Computed values

Within optB88-vdW//r²SCAN+rVV10, the reaction [C7H6O]* + Ru(tmm)(CO)3 → [C7H6O]Ru(tmm)(CO)2* + CO (Ru(tmm)(CO)3 = tricarbonyl(trimethylenemethane)ruthenium) at a full inhibitor layer of benzaldehyde (bound by benzaldehyde → benzaldehyde*; 2.2 per nm²), less one molecule per cell, on bare TiN(100) (1.78 nm² cell) (remark: not checked against measurements; from a constrained structure, not a true saddle) is found to have a ΔE‡ relative to the separated reactants of 0.40 eV and an E_TS − E_IS, with the adsorbed state as initial state (IS) of 1.45 eV.

Within transition-state theory on optB88-vdW//r²SCAN+rVV10, the reaction HfCl4 → HfCl3* + Cl* at a full inhibitor layer of butyl(dimethylamino)dimethylsilane (bound by SiMe2(nBu)(NMe2) + H* → SiC6H15* + C2H7N; 2.5 per nm²) on a-HfO2 (6.7 OH/nm²) (surface cell area 1.19 nm², p = 10 Pa) (remark: not checked against measurements; from a constrained structure, not a true saddle; in the adsorbed product the ligand only bridges to the surface; one patch of a glass that a learned potential made; other bonds change too; the top may be a constrained point on the way into the layer; the top of the way in, as none of the reaction's own was located; with estimated vibrations) is found to have a log10 of the back-reaction rate constant in s⁻¹ at 250 °C of -9.7.

WF6 adsorbed on a full inhibitor layer of bis(dimethylamino)dimethylsilane (bound by SiMe2(NMe2)2 → SiC4H12N* + C2H6N*; 1.3 per nm²), less one molecule per cell, on bare W(110) (1.48 nm² cell) was studied in r²SCAN+rVV10, where its shortest adsorbate–surface F–W distance (F of the adsorbate, W of the surface) equals 2.07 Å, its min. d(W···W) between adsorbate and surface equals 2.57 Å, its z-position of the precursor W relative to the top heavy atom of the undisturbed layer equals -1.4 Å and its net charge of the adsorbed molecule by Bader charge analysis equals -1.89 e.

MoCl5 adsorbed on a full inhibitor layer of phenol (bound by phenol + OH* → C6H5O* + H2O; 4.1 per nm²), less one molecule per cell, on a-SiO2 (4.1 OH/nm²) (supercell area of 1.45 nm²) was studied in HSE06-D3(BJ)//r²SCAN+rVV10 (remark: not checked against measurements; one patch of a glass that a learned potential made; the slab has a lower form), where its adsorption energy of the intact molecule, negative when bound equals -0.81 eV.